{"formula": "indium bismuthide", "case": "slab cut parallel to the (110) plane, approximately 10 Å thick, with P on the outermost Bi sites", "xc": "GGA-PBE", "remark": "doubtful: the gap is so narrow that the bands may be crossed or inverted", "calculated energy gap [eV]": 0.03}